Computed values

Q: What does rev-vdW-DF2//r2SCAN+rVV10 give for the reaction SiCl3* + H* → SiCl2* + HCl(g) (elimination from an adsorbed fragment; the group's Cl leaves with the other site's H, and its Si atom bonds to that site) at two bonded surface atoms (Ge-SiCl3 and Ge-H) on Si(110) slab with the remaining surface sites capped by H atoms (computational cell spanning 1.25 nm^2) (remark: not checked against measurements)?
A: The E(separated products) − E(initial state) is 2.23 eV, the reaction energy (to the adsorbed products, before desorption) is 2.04 eV and the energy change on desorption of the product molecule (adsorbed → gas) is 0.18 eV.

Task: estimate the r2SCAN+rVV10//rev-vdW-DF2 result for dissociation of adsorbed Al(CH₃)ClF into adsorbed Al(CH₃)F and an adsorbed Cl atom on Al-terminated γ-TiAl(110) (remark: this method puts whole depositions too far uphill; the slab's lower magnetic state isn't used).
Answer: energy change of the surface reaction, each species adsorbed on its own 0.27 eV

Q: What does rev-vdW-DF2 give for cyclo[C(CH₂CH₂)CHCHCHCH](ads) + O(ads) → cyclo[C(CHCH₂)CHCHCHCH](ads) + OH(ads) on Ru(101̄1) (remark: not checked against measurements)?
A: The energy change of the surface reaction, each species adsorbed on its own is -0.15 eV.

Task: estimate the RPBE//r2SCAN+rVV10 result for the etch step HCl(g) → Cl (on 3 W) + H (on 3 W) (HCl breaking its H-Cl bond) on bare W(110) surface (in-plane supercell area: 1.13 nm2) (remark: not checked against measurements).
Answer: E(product) − E(separated reactants) -2.05 eV

Q: What does optB88-vdW//rev-vdW-DF2 give for the elementary step Mo(CH₂CHCHCH₂)* + * → Mo* + CH₂CHCHCH₂* on Mo(110) (remark: this method puts whole depositions too far uphill)?
A: The energy change of the surface reaction, each species adsorbed on its own is 0.04 eV.

Task: estimate the rev-vdW-DF2 result for CO* -> C* + O* on Si-terminated Mo₃Si(110) (remark: not checked against measurements).
Answer: energy change of the surface reaction, each species adsorbed on its own 0.68 eV

Q: What does HSE06-D3(BJ)//r2SCAN+rVV10 give for the reaction [C4H9O]* + Ru(tmm)(CO)3 → [C4H9O]Ru(tmm)(CO)2* + CO (Ru(tmm)(CO)3 = tricarbonyl(trimethylenemethane)ruthenium) at a full inhibitor layer of butanal (bound by butanal + H* → C4H9O*; 3.0 per nm²) on hydroxylated monoclinic ZrO₂ (1̄11) surface with a bridging OH density of 4.5 nm⁻² (1.33 nm² periodic slab model) (remark: not checked against measurements)?
A: The energy of the adsorbed products relative to the separated reactants is 1.58 eV.

Q: What does rev-vdW-DF2 give for the reaction CH3CH2CH2C* → CH3CH2CHC* + H* on Al/Ni-terminated NiAl(110) (remark: not checked against measurements)?
A: The energy change of the surface reaction, each species adsorbed on its own is 0.13 eV.